Simulation summary

According to DFT (r2SCAN), a Mg3PdAu2Ga3(11-21) slab [P-62m] (half a layer of Pd termination above Ga and, on the other side, half a layer of Pd termination above 2 Au) has a mean surface energy of 0.99 J/m² and a mean tensile surface stress averaged over directions of 1.2 N/m.
At the DFT (r2SCAN) level, Cu2NiF5 [Cmcm] shows a magnetic moment of 0.00 μB/atom.